First-principles data

r2SCAN+rVV10 predicts that the reaction C5H9O2* → C5H9O* + O* at a full inhibitor layer of pivalic acid (bound by tBuCOOH → C5H9O2* + ½ H2; 3.8 per nm²) on Ru(0001) (clean surface) (1.57 nm² surface unit cell) has a Bader charge of the reacting Ru atom at the transition state of 0.24 e, a Bader charge of the reacting C atom at the transition state of 0.85 e and a Bader charge of the reacting O atom at the transition state of -0.90 e.